Compound & Space group & Case & expt. & Theory & Remark & Result \\
\hline
Ba2Sr3In5Sn intermetallic & No. 187 & neutral Sn-on-In antisite (10-fold site), pure-element reservoirs, 33-atom supercell & - & DFT (PBEsol) & - & ΔEf -0.36 eV \\
Ca5S4Se & No. 12 & - & - & HSE06 hybrid DFT & - & minimum nearest-neighbour distance 2.833 Å \\
Nb2MoSiGe & No. 26 & - & - & DFT (PBEsol) & - & average volume per atom 15.5 Å^3/atom \\
molybdenum vanadium rhenium telluride Mo2VReTe8 & No. 25 & - & - & r2SCAN+rVV10 & - & ΔEf -0.21 eV per atom \\
CrTe2I & No. 12 & neutral I-on-Te antisite (next to 1 Cr and 2 Te), pure-element reservoirs, 24-atom supercell & - & DFT-LDA & doubtful: it includes the strain energy of another functional's geometry & ΔEf -0.05 eV \\
MgLa2SiO6 & R-3 & Sb substituting for Si, 1 in 4 & - & r2SCAN meta-GGA & - & unit-cell parameter a 5.468 Å; lattice constant c 13.32 Å; ⟨d⟩ from the doped site to its 6 NNs 1.945 Å; lattice volume change on a per-atom basis 3.920 % \\
Bi2Sb4SeTe8 & No. 8 & - & - & PET-OMat-S+D3(BJ) (machine-learned potential) & - & G_VRH 17.06 GPa; VRH Young's modulus 43.61 GPa; Voigt-Reuss-Hill Poisson ratio ν_VRH 0.278 \\
W2NCl8 & No. 2 & O dopant on a N site, 1-in-4 replacement & - & HSE06 hybrid DFT & doubtful: it includes the strain energy of another functional's geometry & energy of substitution -2.00 eV \\
Ag8Cu intermetallic & No. 162 & - & - & BEEF-vdW & doubtful: it includes the strain energy of another functional's geometry & ΔEf 0.06 eV per atom \\
CsCeS2 & R-3m & - & - & HSE06 hybrid DFT & - & highest spin magnetic moment among all atomic sites 0.983 μ_B \\
FeCo4Ni intermetallic & No. 156 & (11-20) slab, 6.1 Å thick film & - & r2SCAN meta-GGA & - & WF 4.26 eV \\
copper zinc tin selenide Cu2ZnSnSe4 & No. 121 & - & Cu2ZnSnSe4 (kesterite, I-4): band gap 1.05 eV (300 K, direct) & TASK & - & calculated largest eigenvalue gap in the neighborhood of the Fermi level 0.821 eV; calculated energy gap between occupied and unoccupied states 0.239 eV \\
WMoCr & P4/nmm & (100) surface, 4.6 Å film & - & r2SCAN meta-GGA & - & WF 3.97 eV \\
magnesium hafnium carbide MgHf2C & No. 166 & (11-20) slab, 4.9 Å thick film & - & DFT (PBEsol) & - & density of states within about 0.2 eV of the Fermi energy 1.100 states/eV per atom \\
Ge2S3Se & - & freestanding sheet & - & TASK & - & electron affinity (EA) 5.38 eV \\
HfCoPtIn & R3m & neutral In vacancy, 32-atom cell & - & DFT (PBEsol) & - & density of states within about 0.4 eV of the Fermi energy 0.676 states/eV per atom; spin polarization near EF -2.85 %; net μ_spin per cell 0.959 μ_B; highest spin magnetic moment among all atomic sites 1.165 μ_B \\